Calculated properties

TASK run on kotulskite (PdTe) (space group P63/mmc), +3.38% shear strain between [1-100] and [0001] finished: density of states within about 0.2 eV of the Fermi level = 0.479 states/eV per atom, mean Fermi velocity = 6.120 10⁵ m/s
LDA run on CaRuFeP2 (space group I-4m2), on the lattice of SrRuFeP2 finished: density of states within about 0.2 eV of the Fermi level = 0.489 states/eV per atom
rev-vdW-DF2 run on Ge2S2SeTe (space group Cm), on the lattice of Sn2S2SeTe finished: density of states within about 0.2 eV of the Fermi level = 0.141 states/eV per atom
PBEsol+SOC run on HfTiSe2Te2 (space group P-3m1) (remark: doubtful) finished: density of states within about 0.2 eV of the Fermi level = 0.493 states/eV per atom
rev-vdW-DF2 run on ScInSeTe2 (space group R-3m) finished: density of states within about 0.2 eV of the Fermi level = 0.235 states/eV per atom
vdW-DF-cx run on ZrTi2S (space group Cmcm) finished: density of states within about 0.2 eV of the Fermi level = 0.693 states/eV per atom
HSE12s run on TaCo (space group P4/mmm) (remark: doubtful: a missing or small moment may come from starting with too little spin, or none) finished: density of states within about 0.2 eV of the Fermi level = 0.771 states/eV per atom, mean Fermi velocity = 5.481 10⁵ m/s
v2-sregTM run on Sr2Au4AgSn3 (space group P-4m2), +2% biaxial strain in the (001) plane, other dimensions held finished: density of states within about 0.2 eV of the Fermi level = 0.369 states/eV per atom
HSE06 run on Ba2Pt3CuSn4 (space group P-4m2), +4.5% uniaxial strain along [001] finished: density of states within about 0.2 eV of the Fermi level = 0.437 states/eV per atom, uniaxial stress, positive in tension = 3.227 GPa
r2SCAN run on Mg3Y3PtCuAl (space group P-6) (remark: doubtful) finished: density of states within about 0.2 eV of the Fermi level = 0.766 states/eV per atom
rev-vdW-DF2 run on AuAgBr5 (space group C2/m), +1.6% biaxial strain in the (100) plane finished: density of states within about 0.2 eV of the Fermi level = 0.488 states/eV per atom, energy relative to the unstrained cell = 2.324 meV/atom, mean in-plane stress, positive in tension = 0.741 GPa
LDA run on Ti5Fe3 (space group Cmmm) finished: density of states within about 0.2 eV of the Fermi level = 1.125 states/eV per atom, shear modulus (Hill average) = 50.58 GPa, Young's modulus (Hill average) = 139.3 GPa, Poisson's ratio (Hill average) = 0.377, longitudinal speed of sound in a polycrystal = 6.223 km/s, transverse speed of sound in a polycrystal = 2.768 km/s
LDA run on CrMoO6 (space group P4/mmm), at 7.5 GPa finished: density of states within about 0.2 eV of the Fermi level = 0.466 states/eV per atom
PBEsol run on SmCo3B (space group Pm-3m), on the lattice of SmRh3B finished: density of states within about 0.2 eV of the Fermi level = 3.470 states/eV per atom, spin polarisation near the Fermi level = 65.93 %, largest spin moment on one atom = 5.151 μB
r2SCAN+D3(BJ) run on PtTe (space group R-3m), +2.25% shear strain between [11-20] and [1-100] finished: density of states within about 0.2 eV of the Fermi level = 0.439 states/eV per atom, mean Fermi velocity = 8.404 10⁵ m/s, energy relative to the unstrained cell = 1.459 meV/atom, shear stress = 0.898 GPa
BEEF-vdW run on Ti6IrCo (space group I4/mmm) finished: density of states within about 0.2 eV of the Fermi level = 1.198 states/eV per atom, spin polarisation near the Fermi level = -0.22 %, largest spin moment on one atom = 0.972 μB